First-principles data

r²SCAN run on Zr4C3Te2 (P63/mmc) finished: density = 6.54 g/cm³, energy above competing phases = 239 meV/atom, cohesive energy = 6.35 eV/atom, states at Fermi level = 0.51 per eV per atom
r²SCAN run on Ta3Au4N2 (P63/mmc, hexagonal) finished: density = 17.22 g/cm³, energy above competing phases = 48 meV/atom, cohesive energy = 5.80 eV/atom, states at Fermi level = 0.19 per eV per atom
r²SCAN run on La3Ta2N6 (I4/mmm, tetragonal) finished: density = 8.57 g/cm³, energy above competing phases = -150 meV/atom, cohesive energy = 6.77 eV/atom, states at Fermi level = 0.16 per eV per atom
r²SCAN run on W2Ru5GeB2 (P4/mbm, tetragonal) finished: density = 12.99 g/cm³, energy above competing phases = -50 meV/atom, cohesive energy = 6.65 eV/atom, states at Fermi level = 0.39 per eV per atom
r²SCAN run on CdSiN2 (I-42d, tetragonal) finished: density = 5.95 g/cm³, energy above competing phases = 23 meV/atom, cohesive energy = 4.55 eV/atom
r²SCAN run on NaBC (P63/mmc, hexagonal) finished: density = 2.68 g/cm³, energy above competing phases = 25 meV/atom, cohesive energy = 5.08 eV/atom
r2SCAN+rVV10 run on Ca3Cu2O4Cl2 (I4/mmm) finished: density = 4.09 g/cm³, energy above competing phases = -6 meV/atom, cohesive energy = 4.92 eV/atom
r²SCAN run on A15 Nb3Al (Pm-3n) finished: density = 7.29 g/cm³, energy above competing phases = 37 meV/atom, cohesive energy = 5.95 eV/atom, states at Fermi level = 1.65 per eV per atom [measured: density = 7.2 g/cm³]
r2SCAN+rVV10 run on Pb8Tb18I18Cl (P-3m1, trigonal) finished: density = 7.22 g/cm³, energy above competing phases = 20 meV/atom, states at Fermi level = 0.19 per eV per atom
r²SCAN run on Li2AlF5 (Cmcm) finished: density = 2.63 g/cm³, energy above competing phases = 19 meV/atom, cohesive energy = 4.92 eV/atom
r²SCAN run on Mn8Pd15Ge8H (F-43m, cubic) finished: density = 9.28 g/cm³, energy above competing phases = 71 meV/atom, cohesive energy = 4.16 eV/atom, states at Fermi level = 0.41 per eV per atom
r2SCAN+U run on NaSr9V6O25 (P3, trigonal) finished: density = 3.90 g/cm³, energy above competing phases = 32 meV/atom
r²SCAN run on Hf26Ru27Cu (Pm-3m, cubic), treated as non-magnetic finished: density = 13.68 g/cm³, cohesive energy = 7.11 eV/atom, states at Fermi level = 0.206 per eV per atom
r²SCAN run on Nb5NiGe3 (P63/mcm, hexagonal) finished: density = 8.55 g/cm³, energy above competing phases = 54 meV/atom, cohesive energy = 5.86 eV/atom, states at Fermi level = 0.45 per eV per atom
r²SCAN run on Y3Bi5O12 (Fmm2, orthorhombic) finished: density = 7.49 g/cm³, cohesive energy = 5.11 eV/atom
r2SCAN+rVV10 run on Cs2AgVTe4 (Fddd, orthorhombic) finished: density = 5.01 g/cm³, energy above competing phases = 22 meV/atom, cohesive energy = 3.21 eV/atom
r²SCAN run on WC-type TaC (P-6m2) finished: density = 13.86 g/cm³, cohesive energy = 8.05 eV/atom, states at Fermi level = 0.379 per eV per atom [measured: TaC (NaCl-type, Fm-3m): cohesive energy = 8.485 eV per atom; TaC (fcc, Fm-3m): density = 14.5 g/cm³]
r2SCAN+rVV10 run on CaO3 (P-421m, tetragonal) finished: density = 3.46 g/cm³, energy above competing phases = 159 meV/atom, cohesive energy = 4.22 eV/atom
r²SCAN run on Li2CaTiO4 (Pmn21, orthorhombic) finished: density = 2.92 g/cm³, energy above competing phases = 31 meV/atom, cohesive energy = 5.59 eV/atom
r²SCAN run on NbFe6Ge6 (Immm, orthorhombic) finished: density = 8.08 g/cm³, energy above competing phases = 36 meV/atom, cohesive energy = 4.53 eV/atom, states at Fermi level = 0.38 per eV per atom
r²SCAN run on Ti4CuAu3 (Pmm2) finished: density = 10.82 g/cm³, energy above competing phases = 20 meV/atom, cohesive energy = 4.49 eV/atom, states at Fermi level = 0.69 per eV per atom
GGA-PBEsol run on Nb2S (P4/nmm, tetragonal) finished: density = 7.29 g/cm³, energy above competing phases = 68 meV/atom, states at Fermi level = 0.67 per eV per atom
r²SCAN run on La6AgBi5 (C2/m, monoclinic) finished: density = 7.59 g/cm³, energy above competing phases = 64 meV/atom, cohesive energy = 4.23 eV/atom, states at Fermi level = 0.61 per eV per atom
r2SCAN+U run on Pb2TiO4 (P42/mbc, tetragonal) finished: density = 7.66 g/cm³, energy above competing phases = 14 meV/atom
r²SCAN run on Y16HfN19 (P4mm) finished: density = 5.80 g/cm³, energy above competing phases = 46 meV/atom, cohesive energy = 6.35 eV/atom, states at Fermi level = 0.11 per eV per atom
r²SCAN run on TlTi6O4N4 (P21/m, monoclinic) finished: density = 5.69 g/cm³, energy above competing phases = 68 meV/atom, cohesive energy = 6.35 eV/atom, states at Fermi level = 0.44 per eV per atom
r²SCAN run on AuGa3As2Te2 (P-4m2, tetragonal) finished: density = 6.39 g/cm³, energy above competing phases = 51 meV/atom, cohesive energy = 3.10 eV/atom, states at Fermi level = 0.00 per eV per atom
r²SCAN run on Zr3Al2C2 (R-3m) finished: density = 5.05 g/cm³, energy above competing phases = 189 meV/atom, cohesive energy = 6.28 eV/atom, states at Fermi level = 0.51 per eV per atom
r²SCAN run on KTi3Mo10S26 (Pm, monoclinic) finished: density = 3.36 g/cm³, energy above competing phases = 68 meV/atom, cohesive energy = 4.77 eV/atom
r²SCAN run on ordered WSe1.5S0.5 (Pnma, orthorhombic) finished: density = 8.32 g/cm³, energy above competing phases = 1 meV/atom, cohesive energy = 5.10 eV/atom
r2SCAN+rVV10 run on BaSr3Te2Se2 (P4/nmm) finished: density = 4.80 g/cm³, cohesive energy = 4.51 eV/atom
r2SCAN+U run on YWO4 (Cmmm) finished: density = 7.13 g/cm³, energy above competing phases = 74 meV/atom